[DSH] SrCa4MgO6 in C2/m, no. 12: theoretical bandgap energy = 7.01 eV
[OFR2] MgIr2Sn2 in P-3m1, no. 164: theoretical bandgap energy = 0.00 eV
[HSE06+D3] LaFBr2 in P63/mmc, no. 194, fixed LaFI2 cell: theoretical bandgap energy = 5.39 eV
[evGW0@PBEsol] Zn3InAlS6 in R3, no. 146: theoretical bandgap energy = 3.39 eV
[HSE] Ti10PdPt in C2/m, no. 12: theoretical bandgap energy = 0.00 eV
[PBEsol0] AuAgCl6 in P312, no. 149, (0001) biaxial strain, ε = +2.25% (remark: doubtful): theoretical bandgap energy = 1.79 eV
[B3LYP] K2FeSe2O6 in R-3m, no. 166 (remark: doubtful): theoretical bandgap energy = 3.81 eV
[GGA-PBEsol] Rb2Cd2SbBi in P4mm, no. 99: theoretical bandgap energy = 0.00 eV
[HSE06@PBE] Na4HgP2 in R-3m, no. 166, +1.5% [0001] uniaxial strain, lateral dimensions fixed: theoretical bandgap energy = 1.54 eV
[rSCAN] MgBi2O6 in P42/mnm, no. 136 (remark: doubtful: the gap is so narrow that the bands may be crossed or inverted): theoretical bandgap energy = 0.02 eV; vs experiment: optical gap = 1.8 eV (diffuse reflectance)
[r2SCAN-L] D022 TaPd3, ε_[100] = +0.8%, uniaxial: theoretical bandgap energy = 0.00 eV
[HISS] ditantalum silicide (Ta2Si) in I4/mcm, no. 140, ε_[100] = -0.8%, uniaxial: theoretical bandgap energy = 0.00 eV; vs experiment: unstrained Ta2Si (I4/mcm): band gap = 0 eV (metallic, no gap)
[HSE] zinc oxide (ZnO) in P3m1, no. 156, ε_[11-20] = +1.2%, uniaxial: theoretical bandgap energy = 2.39 eV; vs experiment: unstrained ZnO (P63mc): band gap = 3.34 eV
[r2SCAN+rVV10] Ca2LaInSi in I4mm, no. 107: theoretical bandgap energy = 0.00 eV
[GW (G0W0@PBE)] C18H10Cl2 in P-1, at 4 GPa: theoretical bandgap energy = 2.02 eV
[PBEsol+DMFT] Y2TiIrSi2 in P-4m2, no. 115: theoretical bandgap energy = 0.00 eV